Computed values

An ultrathin sheet of Bi1 Br6 Rh1 (C2) (1L) was studied in HISS, where its computed band gap equals 3.30 eV.
Platinum substituting for palladium (Pt_{Pd}) in Cu6 Pd1 Zn1 (P-6m2) (1 of 6 replaced) was studied in DFT-PBEsol, where its density of states within about 0.4 eV of the Fermi level equals 0.333 states/eV per atom.
Within PET-MAD-S 1.6 (machine-learned potential), F5 Sn1 W1 (C2/c) is found to have a lowest optical phonon at the zone centre (negative if imaginary) of -76.62 cm⁻¹.
In6 Sc5 Ti1(0 0 1) (Immm) (19.9 Å thick film) was studied in DFT-PBEsol, where its work function equals 3.84 eV.
Hf2NbPd15Si3 (Cmmm) was studied in DFT-PBEsol, where its volume equals 15.2 Å³ per atom.
Within r2SCAN+SOC, a neutral Al vacancy in Y3NiCu2Al3 (P31m) (27-atom cell, from the pure elements) (remark: doubtful: it includes the strain energy of another functional's geometry) is found to have a formation energy of 2.31 eV.
Within r2SCAN+rVV10, MnPbTeO6 (P312) (remark: not the ground state) is found to have a largest spin moment on one atom of 2.620 μB.
Within vdW-DF-cx, Ca3 Fe1 N3 (Cmcm) is found to have a net magnetic moment of 0.31 μB per atom.
Sn1 Ti2 (P63/mmc) was studied in DFT (r2SCAN) (remark: doubtful), where its density of states within about 0.2 eV of the Fermi level equals 0.438 states/eV per atom.
Cu1 K2 Nb1 Se4 (Fddd) was studied in hybrid DFT (HSE06), where its computed band gap equals 2.58 eV.
delafossite copper indium oxide (R-3m) was studied in hybrid DFT (HSE06), where its elastic constant C44 equals 19.29 GPa, its Poisson's ratio (Hill average) equals 0.365, its longitudinal speed of sound in a polycrystal equals 5.509 km/s, its transverse speed of sound in a polycrystal equals 2.539 km/s and its elastic Debye temperature equals 355.7 K.
Pd1 Ru3 Si3 Zr2(0 1 0) (Amm2) (21.7 Å thick film) was studied in DFT-PBEsol, where its work function equals 3.82 eV.
A neutral vacancy on the titanium sublattice (V_{Ti}) (site 8 of 8) in Ge2 Ni1 Pt1 Ti2 (Pm) (48-atom supercell, referenced to the pure elements) was studied in DFT-PBEsol, where its formation energy equals 4.64 eV.
In4 Sb1 Te3(1 0 0) (I4/mmm) (12.3 Å thick film) was studied in DFT-PBEsol, where its density of states within about 0.2 eV of the Fermi level equals 0.371 states/eV per atom.
Chlorine substituting for bromine (Cl_{Br}) (15-fold site) in Br2 H12 Sr7 (P-6) (1 of 6 replaced) was studied in DFT (r2SCAN), where its computed widest gap near the Fermi level equals 4.294 eV and its computed gap between filled and empty levels equals 4.294 eV.
The (110) surface of Pd2Cu (I4/mmm) (9.6 Å film) was studied in MEAM (force field), where its surface energy equals 1.65 J/m².
Nb2 Rh1(1 0 1) (I4/mcm) (10.0 Å thick film) was studied in DFT (r2SCAN), where its surface energy equals 2.51 J/m².
As2 Ba3 In2 P2 (Cm) was studied in SG4 (remark: doubtful: it includes the strain energy of another functional's geometry), where its formation energy equals -0.77 eV per atom.
Within DFT-PBEsol, ytterbium oxysulfide (Yb2O2S) (P-3m1) is found to have a median energy of the optical transitions of 7.509 eV.
Ir7Si (Fm-3m) was studied in DFT-PBEsol, where its density of states within about 0.4 eV of the Fermi level equals 0.806 states/eV per atom.
Within hybrid DFT (HSE06), As1 Cs2 Mg2 P5 Zn6 (Fmm2) (remark: doubtful: it includes the strain energy of another functional's geometry) is found to have an energy of mixing from CsMgZn3As3 and CsMgZn3P3 in the Pmm2 structure of 5.003 meV/atom.
Al8 Ni1 Rh3 (Pm-3m) was studied in DFT (r2SCAN), where its density of states within about 0.4 eV of the Fermi level equals 0.432 states/eV per atom and its energy of mixing from RhAl2 and NiAl2 in the Fm-3m structure equals 6.713 meV/atom.
Within r2SCAN+SOC, phosphorus substituting for silicon (P_{Si}) (site 4 of 4) in C5 Si4 W1 (R3m) (1 of 16 replaced) (remark: doubtful: it includes the strain energy of another functional's geometry) is found to have a substitution energy of 0.69 eV.
A neutral N vacancy (next to 1 Hf, 2 Ti and 3 Zr) in HfZr2TiN4 (C2/m) (32-atom cell) was studied in optPBE-vdW, where its density of states within about 0.4 eV of the Fermi level equals 0.391 states/eV per atom.
Cd4Si3GeP4As4 (P1) was studied in DFT (r2SCAN), where its volume equals 22.9 Å³ per atom.
The (100) surface of Mg7InSn2 (I4/mmm) (7.2 Å film) was studied in DFT-PBEsol, where its density of states within about 0.2 eV of the Fermi level equals 0.323 states/eV per atom.
zinc monoxide (ZnO) was studied in PBEsol+U, where its computed widest gap near the Fermi level equals 1.612 eV and its computed gap between filled and empty levels equals 1.612 eV. Experimentally, it has a band gap of 3.35 eV (300 K).
AlHfNbO6 (P42nm) was studied in MACE-MPA-0 (machine-learned potential), where its lowest optical phonon at the zone centre (negative if imaginary) equals 55.11 cm⁻¹.
Silver substituting for cadmium (Ag_{Cd}) in Cd1 In1 S1 Sb1 (R3m) (1 of 7 replaced) was studied in r2SCAN+D3(BJ)-ATM+SOC (remark: doubtful), where its substitution energy equals 0.96 eV.
Neutral titanium on the zirconium site (Ti_{Zr}) (site 2 of 2) in Cr1 N5 Ti2 Zr2 (R3m) (40 atoms per supercell) was studied in r2SCAN+rVV10, where its density of states within about 0.4 eV of the Fermi level equals 0.347 states/eV per atom, its spin polarisation near the Fermi level equals -8.04 %, its net spin moment of the cell equals 9.297 μB and its largest spin moment on one atom equals 2.433 μB.
Within optB88-vdW, a neutral vacancy on the sulfur sublattice (V_{S}) (site 2 of 4) in Mo1 Nb1 S8 W2 (Imm2) (24 atoms per supercell) is found to have a density of states within about 0.4 eV of the Fermi level of 0.197 states/eV per atom.
Within DFT-PBEsol, molybdenum substituting for aluminum (Mo_{Al}) (next to 6 Al and 8 Ru) in Al3 Ru2 (I4/mmm) (1 of 15 replaced) is found to have a substitution energy of 1.19 eV.